First-principles data

F1 N1 Si1 (space group P2<sub>1</sub>3, #198); r2SCAN; magnetic moment per atom 0.00 μB per atom
B1 Pr1 Pt2 (space group P6<sub>2</sub>22, #180); PBE (remark: 4f levels left out); calculated band-gap energy 0.00 eV
Al2 B6 Lu1 (space group Immm, #71); PBE; cell volume per atom 9.7 Å³ per atom
Be1 H7 Nb1 (space group I4/mmm, #139); r2SCAN; cell volume per atom 9.8 Å³ per atom